Computed values

According to DFT-r2SCAN, ZrTi2Te (Cmcm) has an interband imaginary permittivity ε″ at 0.5 eV of 74, an interband imaginary permittivity ε″ at 0.75 eV of 59, an interband imaginary permittivity ε″ at 1 eV of 36, an interband imaginary permittivity ε″ at 1.25 eV of 31, an interband imaginary permittivity ε″ at 1.5 eV of 25 and an interband imaginary permittivity ε″ at 2 eV of 20.
At the DFT-r2SCAN level, LaPd5Ga2 (Immm) shows an interband imaginary permittivity ε″ at 0.5 eV of 45, an interband imaginary permittivity ε″ at 0.75 eV of 32, an interband imaginary permittivity ε″ at 1 eV of 29, an interband imaginary permittivity ε″ at 1.25 eV of 30, an interband imaginary permittivity ε″ at 1.5 eV of 25 and an interband imaginary permittivity ε″ at 2 eV of 23.